With r2SCAN, we obtain for InAl4SbAs4 in R3m (+0.5% biaxial strain in the (11-20) plane) a wavenumber of the lowest-lying optical phonon at the Brillouin zone centre (negative if imaginary) of 39.99 cm-1.

With r2SCAN, we obtain for TiCoGe in P-62m (-3.6% uniaxial strain along [11-20], other dimensions held) a wavenumber of the lowest-lying optical phonon at the Brillouin zone centre (negative if imaginary) of 37.67 cm-1.

Calculations on AgTlSe2 in R-3m (-1.2% biaxial strain in the (11-20) plane) with PET-MAD-S 1.6 (machine-learned potential) yield a wavenumber of the lowest-lying optical phonon at the Brillouin zone centre (negative if imaginary) of 50.01 cm-1.

Calculations on TlInRuH6 in P312 with HSE06 yield a wavenumber of the lowest-lying optical phonon at the Brillouin zone centre (negative if imaginary) of 20.94 cm-1.

With r2SCAN, we obtain for ordered GaP0.5Sb0.5 in Cm (on the lattice of Ga2AsSb) a wavenumber of the lowest-lying optical phonon at the Brillouin zone centre (negative if imaginary) of 55.78 cm-1.

With r2SCAN, we obtain for CuPS3 in P42/mnm (at 6 GPa) a wavenumber of the lowest-lying optical phonon at the Brillouin zone centre (negative if imaginary) of 48.50 cm-1, an ε∞ (isotropic average) of 7.556 and an orientationally averaged refractive index in the long-wavelength limit of 2.749.

With PBEsol, we obtain for Ga2AlP2As in Imm2 a wavenumber of the lowest-lying optical phonon at the Brillouin zone centre (negative if imaginary) of 93.16 cm-1.

Calculations on TiMoSi2 in C2/m with PET-MAD-S 1.6 (machine-learned potential) yield a wavenumber of the lowest-lying optical phonon at the Brillouin zone centre (negative if imaginary) of -138.1 cm-1.